formula, system, functional, remark, result
AlN:Ge (P6₃mc) with [Ge] = 6.7×10²⁰ cm⁻³ (1.39% of Al sites), "periodic neutral impurities, r2SCAN lattice of the undoped host, spin-orbit coupling neglected", DFT (r2SCAN), not checked against measurements, doping-induced valence band edge shift (aligned at the host cores) -0.006 eV; VBM spectral weight 98 %; Ge contribution to the valence band maximum 0.3 %; energy of the minority-spin valence band edge relative to the majority-spin edge 0.017 eV
ZnSe (space group F-43m) doped with 6.9×10²⁰ cm⁻³ Ga occupying 3.12% of the Zn sublattice, "periodic neutral impurities, r2SCAN lattice of the undoped host, spin-orbit coupling neglected", DFT (r2SCAN), not checked against measurements; its carriers are neither clearly free nor bound, doping-induced valence band edge shift (aligned at the host cores) -0.021 eV; VBM spectral weight 99 %; Ga contribution to the valence band maximum 0.2 %; energy of the minority-spin valence band edge relative to the majority-spin edge 0.009 eV